r²SCAN+rVV10 run on monoclinic Li2HgPuCl8 in #10 finished: magnetic polarization J = 0.16 T
r²SCAN run on V4ZnGa3 in Pmna finished: magnetic polarization J = 0.048 T, Fermi-level spin polarization = 2 %
r²SCAN run on rhombohedral Y2Ni15Ir2 in #166 finished: magnetic polarization J = 0.46 T, Fermi-level spin polarization = -57 %
r²SCAN run on Ag2(HF)2(HF2)F2 in C2/c finished: magnetic polarization J = 0.072 T
r²SCAN run on tetragonal La2RhIr3P4 in #115 finished: magnetic polarization J = 0.019 T, Fermi-level spin polarization = 14 %
r²SCAN+rVV10 run on rhombohedral Mn2Se3 in #166 finished: magnetic polarization J = 0.90 T, Fermi-level spin polarization = 100 %
r²SCAN run on monoclinic Sr2RhIrO6 in #12 finished: magnetic polarization J = 0.19 T, Fermi-level spin polarization = -88 %
r²SCAN+rVV10 run on triclinic C20H30MnN16O4S2 in #2 finished: magnetic polarization J = 0.080 T
r²SCAN+rVV10 run on triclinic C12H10Eu2O16 in #2 finished: magnetic polarization J = 0.35 T
r²SCAN+U run on PbCoPtO6 in P-31c finished: magnetic polarization J = 0.11 T, Fermi-level spin polarization = -94 %
r²SCAN run on rhombohedral ZnTcF6 in #148 finished: magnetic polarization J = 0.34 T
r²SCAN+rVV10 run on orthorhombic Na3SrEu2Sb2As in #38 finished: magnetic polarization J = 0.62 T